{"formula": "tetragonal VTiO4", "sg": "I-4m2", "case": "-3.6% axial strain in the [001] direction", "xc": "DFT (LDA)", "net spin moment [μB per atom]": 0.2}
{"formula": "orthorhombic NiFeB2", "sg": "Amm2", "case": "+2.4% axial strain in the [010] direction", "xc": "DFT-PBE", "net spin moment [μB per atom]": 0.3}
{"formula": "orthorhombic Al2Co2Y5", "sg": "Pbam", "xc": "DFT-PBE", "net spin moment [μB per atom]": 0.0}
{"formula": "TiCu", "sg": "C2/m", "xc": "DFT-r2SCAN", "net spin moment [μB per atom]": 0.2}
{"formula": "trigonal ReWSSe3", "sg": "P3m1", "xc": "DFT-PBEsol", "net spin moment [μB per atom]": 0.0}
{"formula": "hexagonal Ni9Nb2Ta", "sg": "P63mc", "xc": "DFT-PBE", "net spin moment [μB per atom]": 0.0}
{"formula": "monoclinic Ni3Co2Fe", "sg": "P2/m", "case": "(001)-plane biaxial strain: +1.5%, cell clamped out of plane", "xc": "DFT (LDA)", "net spin moment [μB per atom]": 1.3}
{"formula": "grattarolaite (Fe3PO7)", "sg": "R3m", "case": "biaxially strained by -0.75% in the (0001) plane", "xc": "HSEsol", "remark": "not the ground state", "net spin moment [μB per atom]": 1.4}
{"formula": "monoclinic MnMgS2", "sg": "C2/m", "xc": "DFT (LDA)", "net spin moment [μB per atom]": 0.0}
{"formula": "rhombohedral MnCr7O12", "sg": "R-3", "xc": "PBE+U", "net spin moment [μB per atom]": 1.2}
{"formula": "orthorhombic SnMnCu2", "sg": "Ama2", "measured": "SnMnCu2 (Fm-3m): saturation moment per atom = 1.02 μB (printed as average moment per Mn atom)", "xc": "DFT-PBEsol", "remark": "not the ground state", "net spin moment [μB per atom]": 0.7}
{"formula": "orthorhombic Ni6LiNaGe4", "sg": "Immm", "xc": "DFT-PBE", "net spin moment [μB per atom]": 0.0}